Calculated properties

Crystal & Symmetry & Theory & Reflectivity (450 nm) [%] & Reflectivity (550 nm) [%] & Reflectivity (633 nm) [%] & Reflectivity (650 nm) [%] \\
\hline
Y2RhPdGa4 & Amm2 & r2SCAN & 46 & 51 & 54 & 54 \\
PdInSb & F-43m & r2SCAN & 62 & 59 & 54 & 52 \\
Ca2ZnSn2 & C2/m & r2SCAN & 57 & 53 & 53 & 53 \\
Sr2CuSn6 & Amm2 & r2SCAN & 57 & 60 & 65 & 65 \\
Li4Hg3Bi & I4/mmm & r2SCAN & 74 & 75 & 74 & 74 \\
hcp indium & - & r2SCAN & 93 & 93 & 93 & 93 \\
La4Bi2SbN2 & C2/m & r2SCAN+rVV10 & 36 & 43 & 42 & 42 \\
CaPdSn6 & Amm2 & r2SCAN & 71 & 73 & 74 & 74 \\
Ca2Rh3Si5 & C2/c & r2SCAN & 41 & 45 & 49 & 50 \\
Sc2Zr3Rh2 & C2/m & r2SCAN & 47 & 55 & 56 & 56 \\
Fe2ZnGa & P4/mmm & r2SCAN & 48 & 48 & 50 & 50 \\
EuCu & Pm-3m & r2SCAN & 46 & 42 & 33 & 32 \\